{"formula": "cubic tetranickel nitride", "xc": "PBEsol", "incompressibility [GPa]": 236}